formula, method, remark, ΔrE for separately adsorbed species [eV]
elementary step CH₂CHCHCH₂* + * → CH₂CHCHCH* + H* on Mo(110), optB88-vdW//rev-vdW-DF2, not checked against measurements, -0.40
the reaction cyclo[C(CC)CCHCHCHCH]* → cyclo[C(CC)CCCHCHCH]* + H* on Ru(10-15), optB88-vdW//rev-vdW-DF2, not checked against measurements, 0.08